Q: What does transition-state theory on r²SCAN+rVV10 give for the reaction [C3H4F3S]* + Ru(tmm)(CO)3 → [C3H4F3S]Ru(tmm)(CO)2* + CO (Ru(tmm)(CO)3 = tricarbonyl(trimethylenemethane)ruthenium) at a full inhibitor layer of CF3C2H4SH (bound by CF3C2H4SH → C3H4SF3* + ½ H2; 5.6 per nm²), less one molecule per cell, on pristine TiN(100) (at a gas pressure of 10 Pa, in a 1.78 nm² simulation cell) (remark: not checked against measurements; from a constrained structure, not a true saddle; its electronic state is in doubt; the final products' energy is unknown; with estimated vibrations)?
A: The log10 of the net rate per site in s⁻¹, ignoring competing reactions (150 °C) is -49.9, the log10 of the net rate per site in s⁻¹, ignoring competing reactions (250 °C) is -40.8 and the log10 of the net rate per site in s⁻¹, ignoring competing reactions (350 °C) is -34.6.